Computed values

Ru(0001) (bare) versus SiOCH, represented by methylated amorphous SiO2 with 2.8 Si–CH3 and 1.4 OH per nm², initial uptake of tricarbonyl(2,3-dimethylbutadiene)ruthenium after the inhibitor 3-hexyne (100 Pa; a layer with a one-molecule gap in each cell wherever it stays), 10 Pa precursor partial pressure | transition-state theory on rev-vdW-DF2//r²SCAN+rVV10 (no better than guessing on published processes) (remark: this method missed its lab check on sticking probabilities; first steps on ideal surfaces, not a film's selectivity; one patch of a glass that a learned potential made; the limits are for a further step that takes 1 s or no time; the slab may have a lower form; this approach missed its lab check on selectivity; uptake on Ru(0001) is rough; uptake on SiOCH may be too low) | lower limit of log10 r_uptake(Ru(0001)) − log10 r_uptake(SiOCH) at 250 °C: -4.0 | lower limit of log10 r_uptake(Ru(0001)) − log10 r_uptake(SiOCH) at 350 °C: -3.4 | upper limit of the log10 uptake-rate ratio Ru(0001)/SiOCH at 250 °C: -1.6 | upper limit of the log10 uptake-rate ratio Ru(0001)/SiOCH at 350 °C: -1.0